DFT results

Calculations on the reaction CH3* + H* → CH4(g) (recombinative desorption) at the two atoms of one dimer (Si-CH3 and Si-H) on (2×1)-reconstructed Si(001) slab with the remaining surface sites capped by Cl atoms (in-plane supercell area of 2.36 nm²) with HSE06-D3(BJ)//r2SCAN+rVV10 (remark: its k-points omit Γ, so the gap may be too wide; the reference surface relaxed to a lower form) yield a calculated thin-slab band gap with surface states for the starting surface of 2.29 eV, a vacuum-referenced highest occupied level of the unreacted slab of -6.54 eV, a slab LUMO energy relative to vacuum before the reaction step of -4.25 eV, a calculated thin-slab band gap including surface states at the transition state of 1.89 eV, a calculated E_gap (thin slab, incl. surface states, after reaction, any gas product removed) of 1.55 eV and a highest occupied level of the slab relative to the vacuum level after the reaction and removal of any gaseous product of -6.30 eV.
With HSE06-D3(BJ)//r2SCAN+rVV10, we obtain for the etch step (*N)2(*NH)Sn(NH2) + HF(g) → (*N)2(*NH)SnF + NH3(g) (HF replacing NH2; Sn in place of the reacting Si atom) on β-phase Si3N4 (0001) surface functionalized with NH2 at 6.0 groups/nm² and NH at 6.0 groups/nm² (simulation cell of 1.50 nm²) a calculated electronic band gap of the thin slab prior to the step, with surface states included of 4.05 eV, a vacuum-aligned HOMO level of the starting slab of -4.85 eV, a lowest unoccupied level of the slab relative to the vacuum level before reaction of -0.80 eV, a calculated gap between the highest occupied and lowest unoccupied levels of the thin slab, surface states included, after the step and loss of any gaseous product of 4.32 eV, a highest occupied energy level of the slab relative to vacuum after the reaction step and removal of any gaseous product of -5.14 eV and a slab LUMO energy vs. vacuum after reaction, with any gas-phase product removed of -0.82 eV.
With r2SCAN+rVV10, we obtain for the etch step (*O)2Si(OH)2 + H3PO4(g) → (*O)Si(OH)2(OPO(OH)2) + *OH (H3PO4 breaking the Si-O back bond; once the site has reacted with 1 H2O) on OH-terminated amorphous SiO2 (4.1 OH nm⁻²) (four-coordinate Si site, Si-O = 1.61/1.63/1.63/1.63 Å in the initial state, 1.63 Å bond dissociates, 1.45 nm² periodic cell) (remark: one patch of a glass that a learned potential made; one site of one small amorphous model; the surface is metastable, as it has a lower form) a calculated electronic band gap of the thin slab prior to the step, with surface states included of 6.30 eV, a calculated band gap of the thin slab at the transition state, including surface states of 5.57 eV and a calculated thin-slab energy gap with the products still on the surface, taking surface states into account of 6.21 eV.
Calculations on a neutral Ge atom on Si's site in clean Si(001)-2×1, calculated in a cell of four dimers (in-plane supercell area of 1.18 nm²) with HSE06-D3(BJ)//r2SCAN+rVV10 (remark: its k-points omit Γ, so the gap may be too wide) yield a calculated gap of the thin slab with its surface states (with Ge in the fourth atomic layer (between the dimer rows)) of 0.82 eV, a highest occupied level of the slab (with Ge in the fourth atomic layer (between the dimer rows), relative to vacuum) of -5.52 eV, a lowest unoccupied level of the slab (with Ge in the fourth atomic layer (between the dimer rows), relative to vacuum) of -4.70 eV, a calculated gap of the thin slab with its surface states (with Ge in the fourth atomic layer (under a dimer row)) of 0.80 eV, a highest occupied level of the slab (with Ge in the fourth atomic layer (under a dimer row), relative to vacuum) of -5.46 eV and a lowest unoccupied level of the slab (with Ge in the fourth atomic layer (under a dimer row), relative to vacuum) of -4.66 eV.